First-principles data

Crystal & Symmetry & Theory & Remark & Result & measured \\
\hline
In3IrO6 & R-3 & MACE-MPA-0 (machine-learned potential) & - & elastic modulus C44 46.37 GPa; isotropic Poisson ratio (VRH) 0.349; longitudinal sound velocity v_l (polycrystalline) 4.944 km/s; isotropic aggregate V_S 2.379 km/s; elastic-constant Debye temperature T_D 338.4 K & - \\
Sc4CoPd2Zn & R-3m & MACE-MPA-0 (machine-learned potential) & - & elastic modulus C44 35.50 GPa; isotropic Poisson ratio (VRH) 0.322; longitudinal sound velocity v_l (polycrystalline) 4.743 km/s; isotropic aggregate V_S 2.429 km/s; elastic-constant Debye temperature T_D 311.7 K & - \\
cadmium(II) sulfide & No. 136 & PET-OMat-S (machine-learned potential) & - & elastic modulus C44 13.59 GPa; isotropic Poisson ratio (VRH) 0.377 & CdS (P63mc): Poisson's ratio = 0.38 \\
V₂Ti₃Hf₂N₇ & No. 160 & PET-OMat-S (machine-learned potential) & - & elastic modulus C44 169.9 GPa; isotropic Poisson ratio (VRH) 0.264; longitudinal sound velocity v_l (polycrystalline) 7.326 km/s; isotropic aggregate V_S 4.149 km/s; elastic-constant Debye temperature T_D 637.9 K & - \\
Au3CuIn2 & P3m1 & PET-OMat-S (machine-learned potential) & - & elastic modulus C44 36.10 GPa; isotropic Poisson ratio (VRH) 0.432 & - \\
MgSc₂Fe & No. 123 & PBEsol & doubtful: differences from other cells or methods may come from unequal k-meshes, smearings or other settings & elastic modulus C44 45.88 GPa & - \\
ZrIr₂Co & No. 123 & PET-OMat-S (machine-learned potential) & - & elastic modulus C44 169.1 GPa; isotropic Poisson ratio (VRH) 0.261; longitudinal sound velocity v_l (polycrystalline) 5.262 km/s; isotropic aggregate V_S 2.992 km/s; elastic-constant Debye temperature T_D 402.9 K & - \\
W₈Re & No. 139 & GFN1-xTB (tight binding) & - & elastic modulus C44 144.1 GPa; isotropic Poisson ratio (VRH) 0.303; longitudinal sound velocity v_l (polycrystalline) 4.812 km/s; isotropic aggregate V_S 2.556 km/s; elastic-constant Debye temperature T_D 330.8 K & - \\